Computed values

Calculations on the reaction Si-O + H2O → Si-OH + H-O of one molecule with one Si-O bond in OSG network (SiCOH) of composition Si27C18O45H54 with 1.5 silicon atoms per CH3 group (representative scissile bond of 1.63 Å, attacked Si center bearing 3 O and 1 C, departing O 2-fold coordinated by Si with a bond angle of 145°) with rev-vdW-DF2 on r2SCAN+rVV10 geometries (remark: not checked against measurements; the glass is a bond-switching model) yield an initial-state energy (molecule next to the bond) referenced to the free gas and the bare glass of -0.41 eV.